First-principles data

RbTlBr4 in I4_1/a, no. 88 by r2SCAN+rVV10 -> ρ_calc 4.54 g/cm^3, energy relative to the most stable decomposition products 6 meV per atom, cohesive energy 2.60 eV atom⁻¹
BeSiN2 in Pmc21 by DFT (PBE) -> net magnetic moment μ 0.00 μB/atom
AgSbTe2 in R-3m by DFT (r2SCAN) -> net magnetic moment μ 0.00 μB/atom
ScVF6 in Fm-3m, no. 225 by r2SCAN+U -> formation energy per atom -3.73 eV atom⁻¹
CsAsSO6 in P21/m by r2SCAN+rVV10 -> net magnetic moment μ 0.00 μB/atom
MnTc2O8 in C2/c by DFT (r2SCAN) -> largest local moment 4.02 μB, magnetization 0.00 T, ferromagnetic stabilization energy relative to the lowest competing magnetic order -12 meV per magnetic atom
Be3BN3 in P6_3cm, no. 185 by DFT (PBE) -> ρ_calc 2.67 g/cm^3, energy relative to the most stable decomposition products 260 meV per atom, cohesive energy 5.61 eV atom⁻¹
MnO(OH) in Cm, no. 8 by r2SCAN, at 0 K, by one route -> spontaneous polarisation 36.7 μC cm⁻²